{"formula": "AlCuPtSc", "sg": "#216", "xc": "HSE06", "C44 [GPa]": 49.48, "Voigt-Reuss-Hill Poisson ratio ν_VRH": 0.371, "longitudinal wave speed cL in a polycrystal [km s⁻¹]": 4.648, "shear sound speed (polycrystalline) [km s⁻¹]": 2.104, "elastic-constant Debye temperature TD [K]": 283.2}
{"formula": "ordered Mg₀.₅Zn₀.₅Se", "sg": "#187", "xc": "LDA", "C44 [GPa]": 27.01, "Voigt-Reuss-Hill Poisson ratio ν_VRH": 0.365, "longitudinal wave speed cL in a polycrystal [km s⁻¹]": 4.418, "shear sound speed (polycrystalline) [km s⁻¹]": 2.037, "elastic-constant Debye temperature TD [K]": 240.9}
{"formula": "HgLiTlTe₂", "sg": "#119", "xc": "r2SCAN", "C44 [GPa]": -0.36}
{"formula": "CoInS₂", "sg": "#166", "case": "on the lattice of AuCoS2", "xc": "MACE-MPA-0 (machine-learned potential)", "remark": "doubtful: a control may not isolate what it is meant to, or may not be quite as described", "C44 [GPa]": -5.20}